Q: What does r2SCAN meta-GGA give for an O atom (bonded to 3 Ga; 2.69 Å from the defect) at an O vacancy (charge 0; the missing O was bonded to 3 Ga; nearest metals Ga at 1.5 Å, Ga at 1.8 Å, Ga at 2.1 Å, Ga at 3.2 Å and Ga at 3.5 Å) in amorphous ternary oxide containing indium and gallium in a mole ratio of 1 to 5 (remark: not checked against measurements; a learned potential made the glass; with the core hole its sign may differ)?
A: The initial-state O 1s binding-energy shift (relative to its element's mean in the defect-free film) is -0.10 eV and the initial-state O 1s binding-energy shift (relative to the same atom without the defect) is -0.15 eV.

Task: estimate the ωB97M-V//ωB97X-D3(BJ) result for the gas-phase dissociation Y(MeCp)2⁺ → Y(MeCp) + MeCp⁺ (remark: not checked against measurements; a ground state's spin is unsure).
Answer: dissociation energy at 0 K 7.47 eV

Task: estimate the r²SCAN-D4//ωB97X-D3(BJ) result for the reaction BFBr(g) + e⁻ → BF(g) + Br⁻(g) (remark: not checked against measurements).
Answer: thermochemical threshold energy at 0 K -0.76 eV

Q: What does DFT (PBEsol) give for the Σ53 (950)[001] symmetric tilt grain boundary in bcc W (remark: not checked against measurements)?
A: The work of separation is 5.23 J/m².

Task: estimate the HSE06 hybrid DFT result for I_N defect in a freestanding h-BN monolayer (remark: a lower bound, as the guest's own compounds aren't counted; not checked against measurements).
Answer: formation energy when neutral (B-rich, with I from solid I) 3.29 eV and formation energy when neutral (N-rich, with I from solid I) 5.96 eV

Q: What does r²SCAN+rVV10//rev-vdW-DF2 give for the elementary step CH$_{2}$C(O)O* + O* → CHC(O)O* + OH* on Mo(110) (remark: not checked against measurements)?
A: The reaction energy (each species adsorbed separately) is 1.20 eV.

Task: estimate the PBE0-D3(BJ)/SMD//B3LYP-D4 with no outer waters result for the aqueous equilibrium [Ni(H2O)6]²⁺ + C3H4N2 ⇌ [Ni(C3H4N2)(H2O)5]²⁺ + H2O (ligand, in any protonation state: imidazole) (remark: the same calculation in ωB97M-V/SMD missed its lab check; the method's mean absolute error on like measurements is 8.8 log units).
Answer: log10 of the binding constant at 25 °C 6.1

Task: estimate the DFT (PBEsol) result for the Al surface vacancy on Al-terminated D0_22-Al$_{3}$Ti(110) (ideal surface with the energetically preferred termination) (remark: the same calculation in r2SCAN missed its lab check on pure metals' adatoms).
Answer: migration barrier (along [-110]) 0.65 eV, activation energy of diffusion, formation plus migration (along [-110], stoichiometric crystal at 300 °C) 2.00 eV, migration barrier (across [-110]) 1.07 eV and activation energy of diffusion, formation plus migration (across [-110], stoichiometric crystal at 300 °C) 2.42 eV

Q: What does r²SCAN-D4//ωB97X-D3(BJ) give for the gas-phase formation of BCl2NHN(CH3)2 and HCl from BCl3 and (CH3)2NNH2 by protonolysis?
A: The reaction enthalpy at 298 K is -54.3 kJ/mol.

Task: estimate the transition-state theory on HSE06-D3(BJ)//r²SCAN+rVV10 result for the reaction imidazole → N2C3H3* + H* (by N-H scission, opening one of the surface's Si-O bonds) on methylated amorphous SiO$_{2}$ with 2.8 Si-CH$_{3}$/nm² and 1.4 OH/nm² (model of SiOCH) (in-plane cell area 1.45 nm², pressure of the gas 10 Pa) (remark: r2SCAN+rVV10 missed its lab check on sticking probabilities; a lower path may exist; one patch of a glass that a learned potential made; the slab may have a lower form; with estimated vibrations).
Answer: log10 of the rate constant of the reaction from the adsorbed state in s⁻¹ (250 °C) -12.5

Task: estimate the harmonic transition-state theory on r²SCAN+rVV10//rev-vdW-DF2 result for cyclo[C(CH$_{3}$)(O)CHCHCHCH](ads) → CH$_{3}$C(O)CHCHCHCH(ads) on Ru(0001) (remark: the same calculation in rev-vdW-DF2 missed its lab check on barriers).
Answer: log10 of the forward rate constant in s⁻¹ (200 °C) 7.1, log10 of the forward rate constant in s⁻¹ (300 °C) 8.1, log10 of the forward rate constant in s⁻¹ (400 °C) 8.8 and log10 of the backward rate constant in s⁻¹ (300 °C) 0.7

Q: What does CCSD(T)//ωB97X-D3(BJ) give for the gas-phase dissociative electron attachment e⁻ + MoCpCl → MoCp⁻ + Cl (remark: not checked against measurements)?
A: The thermochemical threshold energy at 0 K is 4.28 eV.

Task: estimate the r²SCAN with half a core hole result for an O atom (of a hydroxyl; neighbours Zn at 2.07 Å (which has 4 O), In at 2.12 Å (5 O); H at 0.981 Å; 0.98 Å from the defect) at interstitial H (charge +1; as a hydroxyl; nearest metals Zn at 2.4 Å, In at 2.7 Å, In at 2.7 Å, In at 2.7 Å and Ga at 3.4 Å) in amorphous In-Ga-Zn oxide (In:Ga:Zn = 3:1:2) (1 eV broadening, energy scale calibrated to ZnO's measured peak) (remark: such values missed their lab check; a learned potential made the glass).
Answer: onset of the O K-edge absorption (where the cross-section reaches 0.25 Mb) 532.96 eV, centroid of the O K-edge absorption (over 528 to 548 eV) 539.89 eV and peak energy of the O K-edge absorption (the only peak) 538.9 eV

Q: What does ωB97M-V/SMD//B3LYP-D4 give for the Ge–H cleavage reaction of Ge(OH)$_{3}$-H with OH⁻ in water (associative attack at 1 molar etchant, with 3 more water molecules included explicitly) (remark: this method missed its lab check; the change with temperature is unreliable; ωB97M-V's barriers for Ge and SiGe are far above those from measured etch rates)?
A: The Gibbs energy barrier at 80 °C (largest rise from the reactants or any minimum reached first) is 103.2 kJ/mol and the log10 of the Eyring rate per bond in s⁻¹ (80 °C, 1 mol/L of etchant) is -2.4.

Task: estimate the r²SCAN+rVV10 result for GaN (wurtzite), In content 8.33% of cation sites (0 GPa, one Ga$_{44}$In$_{4}$N$_{48}$ quasirandom supercell, spatially uniform +P to −P switching through P6_3/mmc) (remark: this method missed its lab check; real films switch at far lower fields).
Answer: intrinsic coercive field from the path's steepest slope (forward) 39.1 MV/cm and intrinsic coercive field from the path's steepest slope (backward) 39.3 MV/cm

Task: estimate the HISS result for chlorine substituting for oxygen in amorphous indium gallium zinc oxide (In:Ga:Zn = 2:1:2) (O site originally coordinated by Zn (1.98 Å) and two In (2.08, 2.09 Å), E$_{F}$ at the CBM, referenced to ½Cl$_{2}$ and ½O$_{2}$) (remark: a learned potential made the glass; not checked against measurements; one site in one model).
Answer: formation energy (charge +1) 1.61 eV